Compound, Space group, Method, r2SCAN electron mean free path at 300 K [nm]
Li2LaPd2, I4/mmm, "phonons alone in r2SCAN, at 300 K", 11.4
MgNbB4, Immm, "phonons alone in r2SCAN, at 300 K", 14.3
Zr3SiN, Cmcm, "phonons alone in r2SCAN, at 300 K", 6.2
Ca2CdIn, Fm-3m, "phonons alone in r2SCAN, at 300 K", 8.2